Calculated properties

## calcium tungsten oxide (Ca3WO6) (R3)
HSE06 results
net spin moment: 0.0 μB/atom

## radium cadmium oxide (Ra2CdO3) (Pnma), (001) surface plane
HSE06, as a correction to r2SCAN+rVV10 results
remark: from the mean of two faces 1.0 eV apart
IP_HSE06: 4.35 eV
EA (HSE06, most stable surface): 1.56 eV

## Al7P5Se3 (P3m1)
r2SCAN+rVV10 results
formation energy: -0.8 eV per atom

## Pd16B3 (C2/c), (310) surface
r²SCAN results
vacuum work function: 4.7 eV

## niobium molybdenum sulfide (NbMo6S8) (P1)
r²SCAN results
maximum atomic magnetic moment μ_max: 0.51 μB
μ0M: 0.00 T
magnetic energy difference ΔE = E_other − EFM (lowest-energy other order): -5 meV per magnetic atom

## NaBa2SrCaB3N6 (C2/m)
HSE06 results
volume per atom: 16 A^3/atom

## Hf8Ge7Te8 (P-4m2), spin-paired calculation
r²SCAN results
formation energy: -0.7 eV per atom

## magnesium zinc beryllium telluride (Mg2ZnBeTe4) (Pc), carriers: holes
HSE06 results
HSE06 hole effective mass along the lightest direction: 0.54 m0
maximum effective mass of holes over all directions with the HSE06 hybrid functional: 1.06 m0
assured hole density-of-states effective mass (HSE06): 0.65 m0
hole Fermi surface complexity factor (HSE06): 0.9
assured valence-band Fermi surface complexity factor Nv*K* from HSE06: 0.9
minimum same-k energy spacing between the topmost valence band and the next near the valence band maximum in HSE06: 0.03 eV

## Li3Mg2Be2Al3S10 (P21)
r²SCAN results
bulk elastic modulus: 57 GPa

## lead oxide (PbO) (C2/c)
HSE06 results
net spin moment: 0.0 μB/atom

## Sr20O8(AsO3)5(AsO4)3(1-10) surface (P1)
r²SCAN results
surface energy γ: 0.5 J/m²

## Li3B3Te2O12 (Ia-3d)
r²SCAN results
clamped-ion permittivity ε∞ computed with the r2SCAN functional: 3.54

## Ti47VGe47B (Pm)
r²SCAN results
formation energy: -0.6 eV per atom

## NiCu4Zn intermetallic (Cmmm), (131) surface plane
r²SCAN results
remark: on (131), with the saddle 0.42 eV below the gas
r²SCAN barrier height Eb for dissociative chemisorption of gaseous H2: 0 eV

## BaLa9Ge2S8 (R-3m)
r²SCAN results
surface energy of the most stable facet and termination: 0.60 J/m²
work function ϕ of the energetically favoured termination of the easiest-to-form crystal face: 2.00 eV

## 2H-TaSe2(0001) surface
r2SCAN+rVV10 results
surface energy γ: 0.2 J/m²